First-principles data

With HISS, we obtain for Pb2TiNbO6 (space group No. 123) (+2% (001) biaxial strain) a theoretical bandgap of 0.00 eV. With rVV10, we obtain for ordered AuTlI1.5Br2.5 (space group No. 1) a theoretical bandgap of 0.31 eV. Calculations on Sr6Bi3I2Br (space group C2/m) with HISS yield a theoretical bandgap of 1.60 eV. With sX-LDA, we obtain for SnHfSiGeO7 (space group P1) (-3.6% uniaxial strain along [001]) a theoretical bandgap of 3.78 eV. With DFT-LDA, we obtain for Al6PAs4Sb (space group P3m1) a theoretical bandgap of 0.54 eV. With r2SCAN0, we obtain for CdSiP2 (space group I-42d) (-1% biaxial strain in the (100) plane) a theoretical bandgap of 2.72 eV. In experiments on unstrained CdSiP2 (I-42d), the band gap is 2.2 eV. With RS-DDH+SOC, we obtain for ordered In0.5Ga0.5Te (space group No. 160) a theoretical bandgap of 0.92 eV. Calculations on Zr2N (space group No. 162) (lattice fixed to that of Zr2O) with r2SCAN-L yield a theoretical bandgap of 0.00 eV. Calculations on beryllium (space group No. 194) with MN12-SX yield a theoretical bandgap of 0.00 eV. As measured, it has a band gap of 0 eV (a metal, no gap). With DFT-LDA, we obtain for YNi2Zn3 (space group No. 191) a theoretical bandgap of 0.00 eV. With RS-DDH+SOC, we obtain for Hf3Pt2SSe9 (space group P3m1) (+0.5% uniaxial strain along [1-100]) a theoretical bandgap of 0.55 eV. With PBEsol+SOC, we obtain for MgPd3Au2 (space group No. 164) a theoretical bandgap of 0.00 eV.